DFT results

DFT-HSE06 run on ZrYGe (#129) (remark: without LO-TO splitting) finished: maximum zone-center phonon frequency (no LO-TO splitting) = 252 1/cm
PET-OMAD-S (machine-learned potential) run on SnAl2S (#122) (remark: without LO-TO splitting) finished: maximum zone-center phonon frequency (no LO-TO splitting) = 335 1/cm
PET-OMat-S (machine-learned potential) run on ScZrAl (I4mm) (remark: without LO-TO splitting) finished: maximum zone-center phonon frequency (no LO-TO splitting) = 286 1/cm
DFT-PBEsol run on Al2Ga2Sc3N7 (#166), keeping the Sc3In2Al2N7 lattice (remark: without LO-TO splitting) finished: maximum zone-center phonon frequency (no LO-TO splitting) = 657 1/cm